Calculated properties

crystal; system; theory; remark; result
OH- and NH-covered beta-phase Si₃N₄(0001) (6.0 and 6.0 per nm², respectively); "C atom (in C8H25HfN4; bonded to 3 H and N; C-N 1.48 Å; one of 2 alike) of reacted Hf(NMe2)4 (turned into C8H25HfN4 (with H from the slab, on O)), adsorption density 0.67 nm⁻²"; r2SCAN ΔSCF on r2SCAN+rVV10 geometries; "its lab check passed, but had no case like this; the surface is metastable, as it has a lower form; other products may be lower"; C 1s binding energy (referenced to the vacuum level of the adsorbate-free surface, calibrated to one measured line) 291.43 eV
a 3-atom Co cluster on Cu(100); lowest form found, unreacted with the surface; r2SCAN+rVV10; "this method missed its lab check; the reference is hcp Co, though this method puts fcc lower"; formation energy per atom relative to the bulk metal 1.15 eV
[Pb(C₂H₇NO)(H₂O)₄]²⁺(aq); "distorted pentagonal pyramidal, singlet, ligand bound by 1 alcohol OH and 1 amine N, protonated at coordinated alcohol O; ligand, in any protonation state: ethanolamine"; B3LYP-D4/C-PCM with no outer waters; -; "length of the bond between Pb and the amine N of the ligand 2.471 Å; bond length from Pb to the ligand's alcohol OH 2.741 Å; shortest bond distance between lead and an aqua ligand 2.632 Å; longest Pb–O(H2O) bond 2.721 Å"
bare Mo(100) following sulfur adsorption, 2.5 × 10¹⁴ cm⁻² S added; periodic surface cell, 0.79 nm² in area; r2SCAN+rVV10; r2SCAN+rVV10's magnetism here may be an artefact; broken back-bond count per simulation cell 0.0
surface step Co(CH₂CHCH₂)* + H* → Co* + CH₃CHCH₂* on a CoSi(100) surface terminated by both Co and Si; -; rev-vdW-DF2; "the saddle is only one stage's, and another may be higher; DFT didn't follow the whole path; the saddle is mainly another motion than the bond's breaking"; "Co-C bond length in the transition state (breaking bond) 2.18 Å; length of the forming C-H bond in the transition state 1.15 Å; imaginary frequency of the transition state (magnitude, rigid slab) 70 cm⁻¹; Q_ads^TS (Bader, net) -0.03 e; zero-point energy contribution to the forward activation barrier 0.10 eV"
low-density a-InGaZnO₄ model with ρ = 4.75 g·cm⁻³; "Zn atom (bonded to 4 O; 3.30 Å from the defect) at an O vacancy holding two H (charge 0; as two H on metals; the missing O was bonded to 1 In and 3 Zn; nearest metals Zn at 1.9 Å, In at 2.0 Å, Zn at 2.1 Å, Zn at 2.9 Å and Zn at 3.1 Å)"; DFT-r2SCAN; "such values missed their lab check; a learned potential made the glass"; "⁶⁷Zn NQCC (C_Q) -21.4 MHz; η (EFG) 0.78"
Cu2 cluster on a (101)-oriented α-cristobalite SiO₂ substrate with NH₂ at an areal density of 4.9 nm⁻²; lowest-energy structure lying parallel to the surface; r2SCAN+rVV10; "may include a change of the surface itself; the surface is metastable, as it has a lower form"; "shortest Cu-Cu bond length in the cluster 2.23 Å; shortest interatomic distance to N in the surface 2.04 Å; net Bader charge of the cluster -0.07 e; Σm_Hirshfeld over the cluster atoms (spin only) 0.0 μB; adhesion energy of the cluster to the support, without cluster relaxation energy (positive = attractive) 1.88 eV"
gaseous SnH2(NH2); name: amidodihydridotin; ωB97M-V//ωB97X-D3(BJ); -; "cation relaxation energy (E_relaxed − E_neutral geometry) -0.93 eV; E(anion//anion) − E(anion//neutral) -0.64 eV"
Si; substitutional Y, charge -1, atom: Si with 3 Si at 2.33 to 2.34 Å and 1 Y at 2.78 Å, 2.8 Å from the defect; r2SCAN ΔSCF; "such values missed their lab check; one k-point can split like atoms by about 0.3 eV; the frozen core may make Si's shifts 10 to 20% too large"; "Si 2p XPS chemical shift relative to the defect-free host -1.07 eV; Si 2p initial-state CLS vs. defect-free bulk -1.05 eV; screening contribution to the Si 2p binding-energy shift with respect to the pristine crystal -0.02 eV"
an interstitial N2 molecule in amorphous In-Zn oxide (In:Zn = 2:1); at a site beside a void where it rests at charge 0 as an N2 molecule, with N bonded to no metal, and N bonded to no metal, Fermi level at the conduction band minimum, against N2 gas; DFT-HSE06; "a learned potential made the glass; not checked against measurements; without dispersion; one site in one model"; energy required to form the defect in charge state 0 1.43 eV
cyclo[C(CH2CH3)CH2CH2CH2CH] adsorbed on Ru(0001); -; rev-vdW-DF2; -; "shortest H-Ru distance (adsorbate H, surface Ru) 1.99 Å; shortest C-Ru distance (adsorbate C, surface Ru) 2.19 Å; maximum C-C bond length within the adsorbate 1.54 Å; intramolecular C–H bond length of the adsorbed species 1.15 Å"
bare (111) face of platinum; reaction MoF6 → MoF5* + F*, 1.07 nm² of surface per supercell; rev-vdW-DF2//r2SCAN+rVV10; "r2SCAN+rVV10 missed its lab check on barriers; a higher saddle may lie on the way; its electronic state is in doubt"; apparent barrier (transition state vs. separated reactants) 0.68 eV
F_O in amorphous In-Ga-Zn-O (In:Ga:Zn = 5:1:3); O site, original bond lengths 1.99 Å (Zn), 2.05 Å (In), 2.09 Å (In); HISS; "a learned potential made the glass; not checked against measurements; one site in one model"; "O vacancy filling energy relative to ½F₂ (q = 0 empty, q = +1 filled, E_F at the CBM, negative if exothermic) -4.47 eV; O vacancy filling energy relative to ½F₂ (q = +2 empty, q = +1 filled, E_F at the CBM, negative if exothermic) -5.31 eV"
gas-phase DEA reaction SiFBr₃ + e⁻ → SiFBr₂⁻ + Br; -; r2SCAN-D4//ωB97X-D3(BJ); not checked against measurements; thermochemical threshold at 0 K 1.08 eV
reaction Ti(cyclo[CCHCHCHCH])* → Ti* + cyclo[CCHCHCHCH]* on Si-terminated C54-TiSi2(111) precovered with 2.2 Ti(Cp) per nm²; slab area 1.82 × 10⁻¹⁴ cm² per cell; RPBE//rev-vdW-DF2; only an estimate, as no saddle converged; barrier height from the adsorbed reactant to the transition state 2.01 eV
clean CoSi₂(111) surface with Si–Co–Si trilayer termination; "surface Co atom (bonded to 7 Si, and to I of the adsorbate; 0.4 Å below the adsorbate-free surface's top heavy atom) beside intact adsorbed SiH2I2, adsorption density 0.91 nm⁻²"; r2SCAN ΔSCF on r2SCAN+rVV10 geometries; "its lab check passed, but had no case like this; at best metastable, as a reacted form is lower"; "XPS chemical shift of Co 2p3/2 from the substrate component -0.34 eV; initial-state part of BE(Co 2p3/2) − BE(substrate Co 2p3/2) -0.13 eV; Co 2p3/2 final-state shift vs. the substrate line -0.21 eV"